Calculated properties

Calculations on *Ru(OH) → *Ru + *OH on Ru(10-15) with RPBE//rev-vdW-DF2 yield a transition-state energy relative to the adsorbed reactant of 0.39 eV.
Calculations on COH* → OH* + C* on Mo(321) with r2SCAN+rVV10//rev-vdW-DF2 (remark: the same calculation in rev-vdW-DF2 missed its lab check) yield a transition-state energy relative to the adsorbed reactant of 0.34 eV.